{"formula": "Nb adatom on Al/Nb-terminated D022 Al3Nb(112)", "case": "bulk-terminated surface", "xc": "PBEsol", "remark": "the same calculation in r2SCAN missed its lab check on pure metals' adatoms; its lowest form is Nb on Al's site plus Al adatom; a lower path may exist; uses lower magnetic states in which it wasn't relaxed", "migration energy barrier in the [11-1] direction [eV]": 1.59, "diffusion activation energy Q = E_f + E_m along [11-1], stoichiometric crystal at 300 °C [eV]": 3.78, "ΔE_mig (∥ [11-1], relative to lowest metastable state on path) [eV]": 0.75, "hopping barrier across [11-1] [eV]": 1.56, "diffusion activation energy normal to [11-1], including the defect formation energy, for the stoichiometric crystal at 300 °C [eV]": 3.75, "E_TS − E(lowest metastable state) on the migration path across [11-1] [eV]": 0.59}
{"formula": "2H-AlN", "case": "migration of the O(N)–V(N) pair, path: the lowest for long-range travel within one plane, charge +2", "xc": "HSE06", "remark": "the pair may not be bound; not checked against measurements", "migration energy [eV]": 4.52}
{"formula": "o-HfO2", "sg": "No. 29", "case": "migration of the Si(Hf)–V(Hf) pair, path: the lowest for long-range travel along one line, charge -4", "xc": "r2SCAN", "remark": "not checked against measurements", "migration energy [eV]": 3.53}
{"formula": "wurtzite ZnO", "case": "Si hopping between interstitial positions, path: the lowest for long-range travel within one plane, charge +4", "xc": "PBEsol", "remark": "not checked against measurements", "migration energy [eV]": 2.24}
{"formula": "Ti5Si3", "sg": "P63/mcm", "case": "Ta migration by the interstitial mechanism", "xc": "r2SCAN", "remark": "not checked against measurements", "activation energy for migration in the [001] direction [eV]": 1.17, "upper limit on the migration energy for diffusion in all three dimensions [eV]": 3.35, "E_sol of Ta at the highest saddle point (μ_Ta = E_bulk) [eV]": 4.22, "energy of the true interstitial relative to the lowest-energy configuration, in which it occupies a host site [eV]": 0.43, "E_m for the direct interstitial mechanism, solute never residing on a host site [eV]": 0.74}
{"formula": "cubic Al3Zr", "sg": "No. 221", "case": "Zr_Al-V_Al pair", "xc": "RPBE", "remark": "the same calculation in r2SCAN missed its lab check on diffusion in compounds", "migration energy [eV]": 0.92, "diffusion activation energy Q, E_f + E_m, stoichiometric composition at 300 °C [eV]": 2.29}
{"formula": "diffusion of the Mo self-interstitial along the coincidence interface of tetragonal MoSi2(110) with Ti(0001)", "case": "matched at 4:9 surface cells, rotated by 0.1°, Ti strained by 2.8% and 2.5%", "xc": "PBEsol", "remark": "the same calculation in r2SCAN missed its lab check; an idealized interface; metastable, as the host can rebuild around the defect", "energy barrier to migration along [-111] [eV]": 0.70, "in-plane diffusion barrier normal to [-111] [eV]": 0.70, "lowest-direction migration energy relative to bulk [eV]": -0.53, "migration barrier in the easiest direction minus the bulk's, plus the segregation energy [eV]": -6.44}
{"formula": "orthorhombic TiSi", "sg": "No. 62", "case": "Ti_Si-V_Si pair", "xc": "r2SCAN", "remark": "this method missed its lab check on diffusion in compounds; a lower path may exist; uses lower magnetic states in which it wasn't relaxed", "migration energy along a [eV]": 3.14, "total activation enthalpy of diffusion along [100], ΔH_f + ΔH_m, at stoichiometry and 300 °C [eV]": 7.96, "migration barrier along c [eV]": 3.14, "activation energy for diffusion along c (formation + migration), stoichiometric crystal at 300 °C [eV]": 7.96}
{"formula": "orthorhombic HfAl", "sg": "No. 63", "case": "V_HfV_Al", "xc": "r2SCAN", "remark": "this method missed its lab check on diffusion in compounds; a lower path may exist", "migration energy along a [eV]": 0.90, "total activation enthalpy of diffusion along [100], ΔH_f + ΔH_m, at stoichiometry and 300 °C [eV]": 5.54, "migration energy along the b axis [eV]": 2.39, "Q_b (formation plus migration), stoichiometric composition at 300 °C [eV]": 7.03, "migration barrier along c [eV]": 1.02, "activation energy for diffusion along c (formation + migration), stoichiometric crystal at 300 °C [eV]": 5.65}
{"formula": "single aluminum adatom on the aluminum/ruthenium-terminated (110) face of Os2Al3-structured Ru2Al3", "case": "bulk-terminated surface", "xc": "RPBE", "remark": "the same calculation in r2SCAN missed its lab check on pure metals' adatoms; this ideal face wouldn't be stable in equilibrium; uses lower magnetic states in which it wasn't relaxed", "migration energy barrier in the [-110] direction [eV]": 0.99}
{"formula": "diffusion of the Si self-interstitial along the coincidence interface of tetragonal MoSi2(110) with Ti-terminated TiN(111)", "case": "matched at 4:9 surface cells, rotated by 0.1°, TiN strained by 0.9% and 0.6%", "xc": "PBEsol", "remark": "the same calculation in r2SCAN missed its lab check; an idealized interface; may depend on the cell's width", "energy barrier to migration along [-111] [eV]": 1.15, "in-plane diffusion barrier normal to [-111] [eV]": 1.15, "lowest-direction migration energy relative to bulk [eV]": 0.73, "migration barrier in the easiest direction minus the bulk's, plus the segregation energy [eV]": -1.61}
{"formula": "cubic CoSi2", "sg": "No. 225", "case": "vacancy-assisted Na migration, Si-site substitutional–vacancy pair, vacancy also on the Si site", "xc": "optB86b-vdW on r2SCAN geometries", "remark": "not checked against measurements; activation energies built on it missed their lab check", "3D migration barrier [eV]": 2.53, "peak energy of the highest impurity–vacancy exchange step, measured from the most strongly bound impurity–vacancy pair [eV]": 2.55}
{"formula": "cubic Ta", "sg": "No. 229", "case": "Ru hopping between interstitial positions", "xc": "r2SCAN", "remark": "not checked against measurements; a lower path may be missing; activation energies built on it missed their lab check", "3D migration barrier [eV]": 0.33}
{"formula": "the Al adatom on Al/Ti-terminated L10 TiAl(110)", "case": "ideal cut", "xc": "PBEsol", "remark": "the same calculation in r2SCAN missed its lab check on pure metals' adatoms", "migration energy barrier in the [1-10] direction [eV]": 0.62, "diffusion activation energy Q = E_f + E_m along [1-10], stoichiometric crystal at 300 °C [eV]": 1.69, "hopping barrier across [1-10] [eV]": 0.62, "diffusion activation energy normal to [1-10], including the defect formation energy, for the stoichiometric crystal at 300 °C [eV]": 1.69}
{"formula": "diamond-cubic Ge", "sg": "No. 227", "case": "B hopping between interstitial positions, path: the lowest for long-range travel, charge +1", "xc": "PBEsol", "migration energy [eV]": 0.50}
{"formula": "wurtzite GaN", "case": "migration of the B(Ga)–V(Ga) pair, path: the lowest for long-range travel, charge -3", "xc": "HSE06", "remark": "not checked against measurements", "migration energy [eV]": 2.14}
{"formula": "zircon-type HfSiO4", "case": "Al hopping between interstitial positions, path: the lowest for long-range travel along one line, charge +3", "xc": "r2SCAN", "remark": "not checked against measurements", "migration energy [eV]": 0.53, "migration volume ΔV_m = ∂E_m/∂P [Å3]": 2.5, "dE_m/dε for in-plane biaxial strain, (001) plane (ε > 0 in tension) [meV/%]": -82, "dE_m/dε (uniaxial stress ∥ [100], tensile ε > 0) [meV/%]": -39}
{"formula": "vacancy left by removing one Y atom from the Y-terminated (010) surface of CrB-type YSi", "case": "non-reconstructed surface, lowest-γ termination", "xc": "r2SCAN", "remark": "this method missed its lab check on pure metals' adatoms; uses lower magnetic states in which it wasn't relaxed; this ideal face wouldn't be stable in equilibrium", "migration energy barrier in the [001] direction [eV]": 2.64, "diffusion activation energy Q = E_f + E_m along [001], stoichiometric crystal at 300 °C [eV]": 3.24, "hopping barrier across [001] [eV]": 2.71, "diffusion activation energy normal to [001], including the defect formation energy, for the stoichiometric crystal at 300 °C [eV]": 3.31}
{"formula": "cubic Y2O3", "case": "Ge hopping between interstitial positions, path: the lowest for long-range travel, charge +4", "xc": "r2SCAN", "remark": "not checked against measurements", "migration energy [eV]": 2.01, "migration volume ΔV_m = ∂E_m/∂P [Å3]": -6.7, "strain derivative of the migration barrier for biaxial strain in the (001) plane (tensile positive), minimum over orientations [meV/%]": -71, "rate of change of the diffusion barrier with equibiaxial tensile strain in the (001) plane, highest value over orientations [meV/%]": 156, "minimum strain derivative of the migration barrier over orientations, uniaxial stress along [110] (tensile strain positive) [meV/%]": -103, "upper limit over orientations of the slope of hopping barrier versus tensile strain, uniaxial loading along [110] [meV/%]": 124}
{"formula": "ZrSiO4", "sg": "I41/amd", "case": "F migration by the interstitial mechanism, path: the lowest for long-range travel along one line, charge -1", "xc": "HSE06", "remark": "not checked against measurements", "migration energy [eV]": 0.06}
{"formula": "vacancy left by removing one Al atom from the Al-terminated (111) surface of CsCl-type RuAl", "case": "non-reconstructed surface, lowest-γ termination", "xc": "RPBE", "remark": "the same calculation in r2SCAN missed its lab check on pure metals' adatoms; this ideal face wouldn't be stable in equilibrium; uses lower magnetic states in which it wasn't relaxed", "migration energy [eV]": 1.10, "Q (E_f + E_m) for the stoichiometric crystal at 300 °C [eV]": 1.41}
{"formula": "diffusion of the interstitial H along the Σ13 (510)[001] symmetric tilt grain boundary in rock-salt TiN", "xc": "RPBE", "remark": "not checked against measurements", "energy barrier to migration along [001] [eV]": 1.01}
{"formula": "tetragonal Ta2Si", "sg": "No. 140", "case": "Ta_Si-V_Si pair", "xc": "RPBE", "remark": "the same calculation in r2SCAN missed its lab check on diffusion in compounds", "migration barrier along c [eV]": 2.21, "activation energy for diffusion along c (formation + migration), stoichiometric crystal at 300 °C [eV]": 7.09, "migration barrier along the c axis relative to the lowest metastable state on the path [eV]": 1.50}
{"formula": "zinc-blende InP", "sg": "No. 216", "case": "O hopping between interstitial positions, path: the lowest for long-range travel, charge 0", "xc": "PBEsol", "migration energy [eV]": 1.92}